Calculated properties

Within LDA, selenium on the chlorine site (SeCl) in YOCl (yttrium oxychloride) [P4/nmm, #129] (under -1.5% of biaxial strain in the (001) plane, 1 in 8) (remark: doubtful: it includes the strain energy of another functional's geometry) is found to have a substitution energy of 3.53 eV.
A neutral O vacancy in rutile SnO2 [P42/mnm] (24-atom cell, Sn-rich) was studied in PBE+D3, where its defect formation energy equals 1.45 eV.
In the lab, BN (cubic, F-43m) shows an electron affinity of -0.3 eV. A 2D slab of rhombohedral boron nitride (3 layers) was studied in LDA (remark: doubtful), where its electron affinity equals 2.07 eV.
A neutral indium antisite on the phosphorus site (InP) in CuPt-ordered InP₀.₅As₀.₅ [R3m, #160] (28-atom cell, from the pure elements) was studied in r2SCAN+rVV10 (remark: doubtful: it includes the strain energy of another functional's geometry), where its defect formation energy equals 2.53 eV.
a (110)-oriented LiMg₂Pt surface [Fm-3m, #225] (6.8 Å film) was studied in WC (remark: doubtful: it includes the strain energy of another functional's geometry), where its surface energy equals 1.11 J/m².
When Fe (Im-3m) is measured, the ordered moment is 2.2 μB (for Fe, polarized neutron diffraction). α-iron was studied in optB88-vdW, where its density of states within about 0.4 eV of the Fermi level equals 0.978 states/eV per atom, its spin polarisation near the Fermi level equals 31.52 % and its largest spin moment on one atom equals 2.055 μB.
a (100)-oriented Sr₄PdPb surface [Pmn2₁, #31] (10.7 Å film) was studied in r2SCAN, where its density of states within about 0.2 eV of the Fermi level equals 0.596 states/eV per atom.
A film, in (010) orientation, of HfVO₄ (about 13 Å thick ({110} on the underlying tetragonal axes), with S for the outermost O) was studied in HSE06, where its calculated band gap equals 0.00 eV.
Within r2SCAN+SOC, a neutral sulfur antisite on the tungsten site (SW) in a sheet of ReMoW₂S₈ (36-atom cell) is found to have a work function of 4.44 eV.
Nickel on the copper site (NiCu) in WMoCuAl₅ [P4/mmm, #123] (1 in 4) was studied in PBE, where its substitution energy equals 0.12 eV.
Experimentally, the (001) surface of Ir (Fm-3m) has a work function of 5.67 eV (fcc, single crystal, (001) face). A (001) slab of Ir (iridium) (21.1 Å film) was studied in vdW-DF-C09, where its work function equals 5.24 eV.
a (010)-oriented PtNiGe₂ surface [P2₁/m, #11] (7.2 Å film) was studied in LDA, where its density of states within about 0.2 eV of the Fermi level equals 0.516 states/eV per atom.
ordered KBr₀.₇₅Cl₀.₂₅ [Pm-3m, #221] was studied in LDA (remark: doubtful: it includes the strain energy of another functional's geometry), where its energy of mixing from KCl and KBr in the Fm-3m structure equals 7.727 meV/atom.
Nitrogen on the phosphorus site (NP) in Ga₃PAs₂ [Imm2, #44] (1 in 5) was studied in PBEsol, where its lattice constant a equals 3.902 Å, its lattice constant b equals 11.72 Å, its lattice constant c equals 5.514 Å, its mean distance from the doped site to its 4 nearest neighbours equals 2.033 Å and its change in volume per atom equals -3.530 %.
a (001)-oriented C54 titanium digermanide surface [Fddd, #70] (13.1 Å film) was studied in r2SCAN, where its density of states within about 0.2 eV of the Fermi level equals 0.640 states/eV per atom.
Experiment gives the (110) surface of GaP (F-43m) a surface energy of 1.5 J/m² (single crystal, (110) face, indentation bend fracture). A (110) slab of GaP (gallium phosphide) (15.4 Å film) was studied in PBEsol, where its surface energy equals 0.88 J/m².
Nickel on the silver site (NiAg) in LiAgCl₂ [I4₁/amd, #141] (1 in 8) was studied in PBE, where its net spin moment of the cell equals 1 μB and its largest spin moment on one atom equals 0.835 μB.
Hafnium on the tin site (HfSn) in 2H-tin disulfide (under -2.4% of biaxial strain in the (0001) plane, 1 in 9) was studied in LDA (remark: doubtful: it includes the strain energy of another functional's geometry), where its substitution energy equals -2.83 eV.
A 2D slab of MoSSe [Cm, #8] (5 layers) was studied in PBE+D3(BJ), where its cleavage energy equals 0.56 J/m².
I substituting for S (site 2 of 3) in Cd4Zn2S3Se3 [P3m1] (1 in 9) was studied in r2SCAN, where its substitution energy equals 1.69 eV.
Within HSEsol, a 2D slab of SnGeBi₄Se₈ [Cm, #8] (2 layers) (remark: doubtful: the k-mesh, or the interpolation on it, may be too coarse) is found to have a work function of 6.16 eV.
Al₈As₃PSb₄ [R3m, #160] was studied in PBE+D3(BJ) (remark: doubtful: it includes the strain energy of another functional's geometry), where its energy of formation equals -0.23 eV per atom.
a (100)-oriented HfNi₂Si₂ surface [I4/mmm, #139] (7.4 Å film) was studied in PBEsol, where its surface energy equals 2.53 J/m².
Within GFN1-xTB (tight binding), phosphorus on the germanium site (PGe) in Ge₂SiC [P-4m2, #115] (1 in 16) is found to have a density of states within about 0.4 eV of the Fermi level of 0.156 states/eV per atom.
A neutral Al vacancy in Ga2AlAs3 [Cm] (30-atom cell) was studied in PBEsol, where its mean outward shift of the defect site's first shell of neighbours equals -0.259 Å and its largest shift of a host atom equals 0.314 Å.
Within PBE+D3(BJ), a 2D slab of ZrTe₂ (zirconium ditelluride) [P-3m1, #164] (3 layers) is found to have a mean distance to the nearest neighbour of 2.884 Å, a height between the outermost atoms of 16.81 Å and a mean spacing of the layers of 6.569 Å.
Silver on the gold site (AgAu) (13-fold site) in γ-brass Au₅Cd₈ (1 in 10) was studied in PET-OMAD-S (machine-learned potential), where its substitution energy equals 0.14 eV.
A 2D slab of AlOCl (aluminum oxychloride) [Pmmn, #59] (1 layer) was studied in HSE06@PBE, where its calculated smallest direct gap equals 7.671 eV.
A neutral H interstitial in MgZnAl4O8 [F-43m] (28-atom cell) was studied in HSE06@PBE, where its calculated gap between filled and empty levels equals 2.454 eV, its net spin moment of the cell equals 1 μB and its largest spin moment on one atom equals 0.215 μB.
Within r2SCAN, a neutral magnesium antisite on the indium site (MgIn) (next to 8 In, 3 La and 1 Mg) in La₂MgIn₉ [P-3m1, #164] (36-atom cell, from the pure elements) is found to have a defect formation energy of 0.24 eV.
Within optB86b-vdW, Ta₂N (ditantalum nitride) [I4₁/amd, #141] is found to have a density of states within about 0.2 eV of the Fermi level of 0.391 states/eV per atom.
Within r2SCAN+D3(BJ), MgCdSn₂Si₄O₁₂ [C2, #5] is found to have a calculated band gap of 3.72 eV.